Simulation summary

We ran BLYP on double perovskite NbScBa2O6 and found that its V/N is 15 Å³/atom.

We ran MACE-MPA-0 (machine-learned potential) on Pb2SSe in #166 and found that its lowest optical-branch frequency at the BZ center (negative for an imaginary mode) is 37.55 cm-1.

When HfTiCN in #123 (+2.25% biaxial strain in the (001) plane, other dimensions held) is calculated with PBE (remark: without LO-TO splitting), the highest optical phonon frequency at Γ is 620 cm-1.

We ran rigid-ion Morse (force field) on MgZnO2 in R-3m (-1.5% biaxial strain in the (0001) plane) and found that its strain energy per atom is 5.037 meV per atom and its mean in-plane stress σ∥ (positive = tensile) is -5.931 GPa.

We ran PBEsol on a two-dimensional structure of SnVS4 (on the lattice of NbSnS4) (remark: without LO-TO splitting) and found that its highest optical phonon frequency at Γ is 322 cm-1.

When CaPbSb4O12 in #162 (+2% uniaxial strain along [1-100]) is calculated with PBEsol, the V/N is 14 Å³/atom.

We ran PBEsol on AlIn2AsSb2 in #156 (+3% biaxial strain in the (0001) plane) and found that its lowest optical-branch frequency at the BZ center (negative for an imaginary mode) is 35.99 cm-1.

We ran PBE on ZrHfCN in #156 and found that its theoretical density is 9.579 g/cm^3, its ⟨dNN⟩ is 2.335 angstrom, its cell parameter a is 3.187 angstrom, its c is 5.828 angstrom and its ⟨dNN⟩ (Zr site, 6-fold coordination) is 2.362 angstrom.

We ran PBE on HfTi2BaO6 in #155 and found that its cell parameter a is 5.640 angstrom, its c is 13.63 angstrom, its theoretical density is 6.737 g/cm^3 and its ⟨dNN⟩ is 2.040 angstrom.

We ran PBE on CdZn4MgO6 in #156 (+1.6% biaxial strain in the (0001) plane) and found that its calculated lowest direct band-gap energy E_dir is 0.470 eV.

We ran PBE+D3(BJ) on LiKHI in #99 (+1.5% biaxial strain in the (100) plane) (remark: doubtful) and found that its harmonic average of the effective mass of holes over crystal directions is 0.632 m_0.

When Ca2TiSnO6 in P4/mmm is calculated with SevenNet-0 (machine-learned potential), the lowest optical-branch frequency at the BZ center (negative for an imaginary mode) is -209.9 cm-1.

We ran r²SCAN on Mn2Sc2N3Cl3 in #187 and found that its D(E) averaged from about 0.2 eV below to about 0.2 eV above EF is 0.139 states/eV per atom, its spin polarisation near the Fermi level is 39.55 % and its maximum site-projected spin moment is 3.751 Bohr magnetons.

When γ'-MoC (on the lattice of MoN) is calculated with LDA, the D(E) averaged from about 0.2 eV below to about 0.2 eV above EF is 0.330 states/eV per atom.

We ran PET-MAD-S 1.6 (machine-learned potential) on SiSn in I-4m2 and found that its V/N is 22 Å³/atom.

We ran PBE on NiRuHf2Si2 in #166 and found that its calculated VBM–CBM gap is 0.0 eV.